Computed values

1. a-InGaZnO₄ obtained at a quenching rate of 270 K ps⁻¹, Ga atom (bonded to 5 O; 3.54 Å from the defect) at interstitial H (charge +1; as a hydroxyl; nearest metals Ga at 2.3 Å, Ga at 2.5 Å, In at 3.2 Å, Ga at 3.4 Å and In at 3.5 Å): r²SCAN (remark: not checked against measurements; a learned potential made the glass; includes a lasting rearrangement of the glass; without the cell's charged background, about 0.2 eV higher per unit of positive charge; with the core hole its sign may differ) initial-state Ga 1s core-level binding energy shift relative to the Ga average in the defect-free film -0.08 eV, initial-state Ga 1s core-level binding energy shift relative to the same atom in the defect-free structure -0.04 eV
2. In-Ga-Zn oxide (amorphous, 1:1:2 metal atomic ratio), Ga atom (bonded to 4 O; 3.46 Å from the defect) at interstitial H (charge -1; as a hydroxyl; nearest metals In at 2.5 Å, In at 2.6 Å, Zn at 2.6 Å, Zn at 2.8 Å and In at 2.9 Å): r²SCAN (remark: not checked against measurements; a learned potential made the glass; metals trap two of the electrons, and in HSE06 such forms are almost never as stable as charge +1; without the cell's charged background, about 0.2 eV higher per unit of positive charge; with the core hole its sign may differ) initial-state Ga 1s core-level binding energy shift relative to the Ga average in the defect-free film -0.33 eV, initial-state Ga 1s core-level binding energy shift relative to the same atom in the defect-free structure -0.13 eV